compound, case, method, remark, peak total electron-impact ionization cross section [Å²]
gaseous Al(vinyl)2, name: divinylaluminium, binary-encounter-Bethe (BEB) theory on G0W0 levels//ωB97X-D3(BJ), this method missed its lab check, 14.3